DFT results

crystal, space group, case, method, remark, result, experimental value
Fe13Si3, Pm-3m, -, r2SCAN, -, formation energy from the elements -0.15 eV/atom, -
AlS, R3m, (11-20) surface, r²SCAN+rVV10, -, surface energy per unit area 1.01 J m⁻², -
GaInS2Se, #36, -, r²SCAN+rVV10, -, mass per unit volume 4.66 g/cm3; energy relative to the most stable decomposition products -7 meV/atom; cohesive energy Ec 3.68 eV/atom, -
(331)-oriented Al2Co surface, #227, no spin, r2SCAN, -, surface energy per unit area 1.98 J m⁻², -
Co(NO3)2·2H2O, #14, -, r²SCAN+U+rVV10, -, formation energy from the elements -0.81 eV/atom, "Co(NO3)2(H2O)2 (phase not stated): formation enthalpy -244.2 kcal/mol, or -0.706 eV/atom (298 K)"
AlFeY, #74, -, r2SCAN, the magnetic order is undecided, largest local moment 2.76 μB; magnetization 0.00 T; unsigned degree of spin polarisation at EF 0.00 %; energy of the lowest non-ferromagnetic order relative to the ferromagnetic state -4 meV per magnetic atom, "AlFeY (MgZn2 type, P63/mmc): saturation moment per atom 0.033 μB"
InSiTe3, #162, -, r²SCAN+rVV10, -, shear modulus G 16 GPa; elastic modulus 40 GPa, -
NaPd5Si2, #139, -, r2SCAN, -, volume per atom 14.8 Å³/atom, -
ZnBeSn2N4, I-4, -, r2SCAN, -, shear modulus G 83 GPa; elastic modulus 213 GPa, -
FeSi2Ta, #71, -, r2SCAN, -, volume per atom 12.9 Å³/atom, -
C2Cr2V, #63, -, r²SCAN+DMFT at 600 K with a fixed double counting, -, "smaller of the magnetic-ion shares of the valence and conduction band edge states in DMFT, taken as 0 when no gap exists or a wide band sets it 0.00 %", -
(041)-oriented B2FeMn2 surface, #65, -, r2SCAN, -, surface energy per unit area 2.74 J m⁻², -
FNRa2, #166, -, r2SCAN, -, volume per atom 25.4 Å³/atom, -
NiPtSi2, #11, -, r2SCAN, -, K0 188 GPa, -
A15 GeV3, #223, -, "PBEsol, quasi-harmonic to first order", -, "PBEsol coefficient of linear thermal expansion (CLTE) at 300 K, averaged over the three axes 7.8 ppm/K; PBEsol mean coefficient of linear thermal expansion (CLTE) between 300 and 1000 K 8.4 ppm/K; average Grüneisen parameter at 300 K (PBEsol) 1.54; thermal pressure coefficient αK_T at 300 K (PBEsol) 4.66 MPa/K", -
wurtzite GaAs, P63mc, (11-20) surface, r2SCAN, -, surface energy per unit area 0.63 J m⁻², "GaAs (zinc-blende, F-43m): surface energy 0.86 J/m² ((110) face)"
Al2BaMg2N4, #8, -, r2SCAN, -, shear modulus G 94 GPa; elastic modulus 230 GPa, -
(10-2)-oriented S6Sb3Y surface, #11, -, r2SCAN, -, surface energy per unit area 0.14 J m⁻², -
Nb3MoRu, Cmcm, -, r²SCAN+rVV10, -, volume per atom 16.4 Å³/atom, -
CuRhTe4, #14, -, r²SCAN0, -, mass per unit volume 8.00 g/cm3; energy relative to the most stable decomposition products -1 meV/atom, -
HfTi2C3, Immm, "double counting: fixed, bands: pbesol, kelvin: 600", "PBEsol+DMFT at 600 K with a fixed double counting, paramagnetic", -, DMFT gap in the paramagnetic phase 0.0 eV; m*/m_DFT from DMFT 1.03; electronic specific heat coefficient γ per formula unit from dynamical mean-field theory 2.2 mJ/(mol K²); largest PM-state long-lived site magnetic moment along one axis calculated with DMFT 0.03 μB; largest DMFT instantaneous on-site magnetic moment (z component) 1.48 μB, -
LiMgAlH6, R3, -, r2SCAN, -, net spin moment 0.00 μB/atom, -
WC-type NTa, -, -, r2SCAN, -, shear modulus G 258 GPa; elastic modulus 625 GPa, NTa (hcp): Young's modulus 575.6 GPa
ordered Hf0.25Ti0.75O2, #13, -, r²SCAN+DMFT at 600 K, -, proportion of the DMFT states at the poorer bandgap edge belonging to one kind of magnetic ion 0.00 %, -